* rhombohedral perovskite LaAlO3: revPBE+D3(BJ) computed band gap Eg 4.06 eV [lab value: band gap = 5.6 eV (perovskite)]
* rhombohedral Al2PSb [R3m, no. 160]: HSE06 computed band gap Eg 1.11 eV
* orthorhombic K2TaNbO6 [Amm2, no. 38]: GW (G0W0 from PBEsol) computed band gap Eg 3.10 eV [lab value: KTa0.5Nb0.5O3 (alloy): band gap = 3.6 eV]
* monoclinic Ti5HfCN5 [Cm, no. 8], uniaxially strained by -1% along [100]: BLYP computed band gap Eg 0.00 eV